First-principles data

| Formula | Space group | Case | Functional | Remark | Result |
|---|---|---|---|---|---|
| Sc5Co2Au | Fmmm | Li substituting for Au, 1 in 4 | r2SCAN+rVV10 | - | average DOS within approximately ±0.4 eV of the Fermi level 0.946 states/eV per atom |
| SrAuAs | P-6m2 | (11-20) surface, 11.0 Å film | r2SCAN | - | work function φ 3.60 eV |
| NaY₃SiS₇ | #173 | neutral Siᵢ, supercell size: 24 atoms | DD-r2SCANH | - | theoretical widest band gap in the vicinity of the Fermi level 2.020 eV; theoretical energy gap between occupied and unoccupied states 2.020 eV |
| HfPt₂Ni | #123 | Fe(Hf), 1 in every 8 substituted | r2SCAN+rVV10 | - | substitution energy 2.72 eV |
| BaRhPd2Ga4 | R-3m | - | HSE06 | - | average DOS within approximately ±0.2 eV of the Fermi level 0.374 states/eV per atom |
| In4Al3P6As | R3m | neutral P-on-In antisite (site 2 of 4), 42-atom cell, from the pure elements | PBEsol | - | E_form 2.10 eV |
| Ag2UF8 | I4/mmm | - | LDA+U+SOC | - | cell volume per atom 14.7 Å³/atom |
| β-ZnMoO₄ | - | Ge(O) (2-fold site), 6.25% Ge substitution | PBEsol | - | total magnetic moment per cell 2 μ_B |
| SrCa₅S₆ | #12 | (0 1 0) surface plane, 12.1 Å slab | rev-vdW-DF2 | - | ionization potential (IP) 4.71 eV |
| MgCd₃Po₄ | #121 | Ag(Mg), 1 in every 4 substituted | HSE06 | doubtful | total magnetic moment per cell 1 μ_B |
| Ca2MgRh3 | - | (10-10) film, about 10 Å thick (on the ordered crystal's own axes), with Sr for the outermost Ca | HISS | - | work function φ 2.57 eV |
| CoCu₂Al₄ | #166 | - | PBEsol | - | lattice parameter along the a axis 2.753 Å; c 42.51 Å |
| HfZrAu₂ | #99 | neutral V(Hf), supercell size: 32 atoms | PBEsol | - | average DOS within approximately ±0.4 eV of the Fermi level 0.613 states/eV per atom |
| Au₄Sn | #87 | - | PET-OMat-S (machine-learned potential) | - | second-order elastic constant C44 16.36 GPa; ν_VRH 0.445; speed of sound (longitudinal, polycrystalline) 2.769 km/s; shear sound speed (polycrystalline) 0.875 km/s; Debye characteristic temperature from elastic data 110.8 K |
| Hf₃VN₄ | #221 | - | LDA | not the ground state | average DOS within approximately ±0.4 eV of the Fermi level 0.487 states/eV per atom; near-EF spin polarization 27.46 %; largest local spin magnetic moment μ_spin 1.335 μ_B |
| In₃Ga₄P₄As₃ | #160 | Sb(P) (next to 4 In), 1 in every 12 substituted | MACE-MPA-0 (machine-learned potential) | - | substitution energy 0.68 eV |
| Sr2PbO4-type Mn₂GeO₄ | - | - | PBEsol | not the ground state | cell volume per atom 10.2 Å³/atom |
| Zr₂TaC₂N | #156 | (11-20) surface plane, 8.1 Å slab | r2SCAN+SOC | - | average DOS within approximately ±0.2 eV of the Fermi level 0.354 states/eV per atom |
| In5Ga2As2Sb5 | R3m | neutral In vacancy (site 4 of 5), 42-atom cell | PBEsol | doubtful: it relaxed to a cell whose proportions differ from the given one's by over 8% | average DOS within approximately ±0.4 eV of the Fermi level 0.219 states/eV per atom |
| CsNa₂H₂F | #71 | (0 1 0) surface plane, 11.5 Å slab | PBEsol | - | theoretical direct gap Eg,dir 2.987 eV |
| Sc4MoAl3 | I4/mmm | - | PET-MAD-S 1.6 (machine-learned potential) | - | second-order elastic constant C44 79.82 GPa; ν_VRH 0.246 |
| MgRuGa | #107 | - | PBEsol | - | average DOS within approximately ±0.2 eV of the Fermi level 0.510 states/eV per atom; average Fermi velocity 3.935 10⁵ m/s; isotropic shear modulus μ (Hill approximation) 61.83 GPa; polycrystalline Young's modulus (Hill) 152.3 GPa; second-order elastic constant C11 194.4 GPa; second-order elastic constant C12 93.40 GPa |
| MgLa2ZrO6 | P21/c | (010) surface, 11.5 Å film | HSE06 | - | E_vac − E_CBM 1.71 eV |
| SrAl₂As₂ | #194 | - | MACE-MPA-0 (machine-learned potential) | - | lowest q = 0 optical phonon frequency ν_opt (minus sign if imaginary) 55.73 cm-1 |